Calculated properties

At the DFT (PBE) level, YSc₂N₃ (C2/m) shows a shortest Sc–neighbor distance in the first coordination shell of 2.274 Å and a longest Sc bond length in the first coordination shell of 2.332 Å.
At the SevenNet-0 (machine-learned potential) level, Mg₅Zn₃O₈ (R3m) shows a mean atomic volume of 9.9 Å3/atom.
At the DFT (LDA) level, InGaAl₂N₄ (P-42m) shows an E_form of -1.08 eV per atom.
According to DFT (r2SCAN), Ru3NiRh2Al6 (Cmmm) has a N(E) within ~0.4 eV of E_F of 0.384 states/eV per atom.
At the PBE+U level, Eu₃Tl₄Si₆ (P-3m1) shows a lattice parameter a of 4.456 Å and a unit-cell parameter c of 19.66 Å.
At the revPBE level, ScGaN₂O₈ (P-4) shows a mean atomic volume of 13.3 Å3/atom.
At the DFT (PBEsol) level, LiAuCl₂ (P4/mmm) shows a mean atomic volume of 17.6 Å3/atom.
At the r²SCAN+rVV10 level, Ca4P2O (I4/mmm) shows a lowest optical phonon frequency at Γ (imaginary shown as negative) of 109.8 cm^-1.
According to PET-OMat-S (machine-learned potential), NbWB4 (P-6m2) has a lowest optical phonon frequency at Γ (imaginary shown as negative) of 102.0 cm^-1.
According to DFT (PBE), Cs (Fm-3m) has a theoretical energy band gap of 0.00 eV. In the lab, Cs (bcc, Im-3m) shows a band gap of 0 eV (a metal, no gap).
At the SCAN level, HfSnO₄ (Cmmm) shows a hole effective mass (harmonic mean over directions) of 1.746 m₀.
At the hybrid DFT (HSE06) level, hexagonal-diamond Ge shows a theoretical smallest direct gap of 0.397 eV.
According to DFT (PBEsol), Mg₃Al₂N₄ (C2/c) (biaxially strained by -1.5% in the (010) plane) has a static dielectric constant ε_0 of 14.6.
According to GW (G₀W₀@PBE), ScAlN₂ (P3m1) (+3.6% strain along the [11-20] axis, no transverse cell relaxation) has a theoretical smallest direct gap of 4.056 eV.
According to SevenNet-l3i5 (machine-learned potential), MgZn₁₃ (Fm-3c) has a bulk modulus B_0 of 68 GPa.
At the PET-OMat-S (machine-learned potential) level, Ba₄As₃ (I-43d) (under uniaxial strain of -3% in the [001] direction) shows an E_strain of 5.347 meV/atom and a tension-positive uniaxial stress of -1.613 GPa.
At the rev-vdW-DF2 level, SnSi7 (P3m1) (+2% biaxial strain in the (0001) plane) shows a N(E) within ~0.2 eV of E_F of 0.070 states/eV per atom.
At the PET-OMAD-S+D3(BJ) (machine-learned potential) level, Al₄Se₃S (P3m1) (biaxially strained by -1.5% in the (0001) plane) (remark: without LO-TO splitting) shows a highest Γ-point phonon frequency of 476 cm^-1.
At the DFT (PBEsol) level, Ag3AsS3 (R3c) (+3% uniaxial strain along [0001], other dimensions held) shows a hole effective mass (harmonic mean over directions) of 0.532 m₀, an E_strain of 1.515 meV/atom and a tension-positive uniaxial stress of 0.835 GPa.
According to DFT (PBEsol), Pt2Pd2GeSi3 (Pm) (-1.5% uniaxial strain along [010]) has a mean atomic volume of 15.0 Å3/atom.
According to rSCAN, Sn₇GeO₈ (Cm) has a hole effective mass (harmonic mean over directions) of 0.989 m₀.
According to rSCAN, antiperovskite Ca₃PbO (Pm-3m) (remark: doubtful: the gap is so narrow that the bands may be crossed or inverted) has a theoretical smallest direct gap of 0.089 eV.
According to DFT (PBE), YHfRu2 (P4/mmm) has a N(E) within ~0.2 eV of E_F of 0.421 states/eV per atom and an avg. Fermi velocity v_F of 6.703 10⁵ m/s.
According to GFN1-xTB (tight binding), W₂TiMoSe₈ (Pmm2) (remark: doubtful: it relaxed to a cell whose proportions differ from the given one's by over 8%) has a N(E) within ~0.4 eV of E_F of 0.401 states/eV per atom.